Q: What does TM give for tetragonal Fe$_2$MnSi (space group P4/mmm)?
A: The calculated bandgap is 0.00 eV.

Q: What does HSE06 give for monoclinic Ag$_2$GaInO$_4$ (space group P2/m) (1/1 superlattice)?
A: The calculated bandgap is 1.70 eV.

Q: What does sX-LDA give for KNaPo (space group P4/nmm)?
A: The calculated bandgap is 1.41 eV.

Task: estimate the HSE06 result for orthorhombic Ca$_2$Pb$_4$Se$_3$Te$_3$ (space group Pmmn) (2/2 superlattice).
Answer: calculated bandgap 1.38 eV

Task: estimate the vdW-DF2 result for cubic Ag$_3$Pt (space group Pm-3m).
Answer: calculated bandgap 0.00 eV

Q: What does LDA give for SrO4 (space group P2/m)?
A: The calculated bandgap is 0.00 eV.

Task: estimate the HSE06 result for trigonal ordered Cd$_{0.5}$Hg$_{0.5}$Te (space group P3m1) (2/2 superlattice).
Answer: calculated bandgap 0.57 eV

Q: What does HSE06 give for orthorhombic ordered Al$_{0.5}$Ga$_{0.5}$ (space group Amm2) (1/1 superlattice)?
A: The calculated bandgap is 0.00 eV.